First-principles data

- MoF6 on the Si-terminated (110) surface of Mo3Si: rev-vdW-DF2 (remark: this method missed its lab check on binding energies) harmonic ΔG_ads at 200 °C, 10 Pa -0.84 eV, harmonic ΔG_ads at 300 °C, 10 Pa -0.61 eV, harmonic ΔG_ads at 400 °C, 10 Pa -0.38 eV
- surface-bound MoOI3 on silicon-terminated tetragonal MoSi2(112): r2SCAN+rVV10//rev-vdW-DF2 (remark: the same calculation in rev-vdW-DF2 missed its lab check on binding energies; some starts fell apart, so it may be short-lived) harmonic ΔG_ads at 200 °C, 10 Pa -2.81 eV, harmonic ΔG_ads at 300 °C, 10 Pa -2.50 eV, harmonic ΔG_ads at 400 °C, 10 Pa -2.19 eV
- IrCp(CO)2 adsorbed on Al/Ir-terminated IrAl(110): RPBE//rev-vdW-DF2 (remark: the same calculation in rev-vdW-DF2 missed its lab check on binding energies) harmonic ΔG_ads at 200 °C, 10 Pa 0.24 eV, harmonic ΔG_ads at 300 °C, 10 Pa 0.54 eV, harmonic ΔG_ads at 400 °C, 10 Pa 0.84 eV
- CH3NHCH2CH2N(CH3)CH3/NiSi(111) with mixed Ni/Si termination: rev-vdW-DF2 (remark: this method missed its lab check on binding energies) harmonic ΔG_ads at 200 °C, 10 Pa -0.24 eV, harmonic ΔG_ads at 300 °C, 10 Pa 0.07 eV, harmonic ΔG_ads at 400 °C, 10 Pa 0.39 eV
- CO adsorbed on Si-terminated NbSi2(10-12): r2SCAN+rVV10//rev-vdW-DF2 (remark: the same calculation in rev-vdW-DF2 missed its lab check on binding energies) harmonic ΔG_ads at 200 °C, 10 Pa -0.32 eV, harmonic ΔG_ads at 300 °C, 10 Pa -0.09 eV, harmonic ΔG_ads at 400 °C, 10 Pa 0.13 eV
- RhCl(CO)2/RhAl(110) with mixed Al/Rh termination: rev-vdW-DF2 (remark: this method missed its lab check on binding energies; some starts fell apart, so it may be short-lived) harmonic ΔG_ads at 200 °C, 10 Pa -1.92 eV, harmonic ΔG_ads at 300 °C, 10 Pa -1.63 eV, harmonic ΔG_ads at 400 °C, 10 Pa -1.35 eV
- CH3F/Mo(321) adsorption system: r2SCAN+rVV10//rev-vdW-DF2 (remark: the same calculation in rev-vdW-DF2 missed its lab check on binding energies) harmonic ΔG_ads at 200 °C, 10 Pa 0.42 eV, harmonic ΔG_ads at 300 °C, 10 Pa 0.62 eV, harmonic ΔG_ads at 400 °C, 10 Pa 0.82 eV
- AlBrI2/γ-TiAl(110) (Al-terminated): optB88-vdW//rev-vdW-DF2 (remark: the same calculation in rev-vdW-DF2 missed its lab check on binding energies; some starts fell apart, so it may be short-lived) harmonic ΔG_ads at 200 °C, 10 Pa -0.85 eV, harmonic ΔG_ads at 300 °C, 10 Pa -0.58 eV, harmonic ΔG_ads at 400 °C, 10 Pa -0.31 eV
- CH3CH2CH3 on the Al-terminated (110) surface of Al3Ti: optB88-vdW//rev-vdW-DF2 (remark: the same calculation in rev-vdW-DF2 missed its lab check on binding energies) harmonic ΔG_ads at 200 °C, 10 Pa 0.72 eV, harmonic ΔG_ads at 300 °C, 10 Pa 0.92 eV, harmonic ΔG_ads at 400 °C, 10 Pa 1.13 eV
- Cl_ad on Cu(111): rev-vdW-DF2 (remark: this method missed its lab check on binding energies) harmonic ΔG_ads at 200 °C, 10 Pa -2.40 eV, harmonic ΔG_ads at 300 °C, 10 Pa -2.19 eV, harmonic ΔG_ads at 400 °C, 10 Pa -1.99 eV
- Al(C2H5)2Br/Al3Sc(111) with mixed Al/Sc termination: RPBE//rev-vdW-DF2 (remark: the same calculation in rev-vdW-DF2 missed its lab check on binding energies; some starts fell apart, so it may be short-lived) harmonic ΔG_ads at 200 °C, 10 Pa 0.79 eV, harmonic ΔG_ads at 300 °C, 10 Pa 1.06 eV, harmonic ΔG_ads at 400 °C, 10 Pa 1.33 eV
- CO2/W(110) adsorption system: r2SCAN+rVV10//rev-vdW-DF2 (remark: the same calculation in rev-vdW-DF2 missed its lab check on binding energies) harmonic ΔG_ads at 200 °C, 10 Pa -0.71 eV, harmonic ΔG_ads at 300 °C, 10 Pa -0.46 eV, harmonic ΔG_ads at 400 °C, 10 Pa -0.21 eV